First-principles data

Task: estimate the r2SCAN+rVV10 result for the reaction Si-O + H2S → Si-SH + H-O of one molecule with one Si-O bond in HfSiO₄ with an amorphous structure (average of 3 typical bonds) (remark: this method missed its lab check on reaction energies; a learned potential made the glass; the search is unsure in glasses with a metal).
Answer: reaction energy (from the free gas and the empty glass, negative if favourable) 1.32 eV